DFT results

alpha-quartz SiO2 (P3221), As on Si's site next to a vacancy of O, net spin 0 μB at charge +1 and 1 μB at charge 0, in a metastable form at charge 0 by HSE06 → (+/0) thermodynamic transition level above the valence band edge 5.13 eV, (+/0) thermodynamic transition level below the conduction band edge 2.70 eV
CuAu-type GaInAs₂, Pt_Ga center, M_tot = 0 μ_B at q = +1, M_tot = 1 μ_B at q = 0 by DD-r2SCAN (remark: the spin is unsure) → (+/0) thermodynamic transition level above the valence band edge 0.19 eV, (+/0) thermodynamic transition level below the conduction band edge 0.46 eV
diamond-cubic germanium, Geᵢ center, M_tot = 0 μ_B at q = +2, M_tot = 1 μ_B at q = +1 by HSE06 (remark: one charge is never the lowest (negative U)) → (2+/+) thermodynamic transition level above the valence band edge 0.73 eV, (2+/+) thermodynamic transition level below the conduction band edge 0.06 eV
a vacancy of Se beside a vacancy of Se across the layer in free-standing monolayer SnSe (puckered) by r2SCAN+rVV10 + SOC (remark: one charge is never the lowest in HSE06 (negative U); such values missed their lab check) → (+/0) thermodynamic transition level above the valence band edge 0.20 eV, (+/0) thermodynamic transition level below the conduction band edge 1.10 eV, ε(+1/0) vs. vacuum -4.44 eV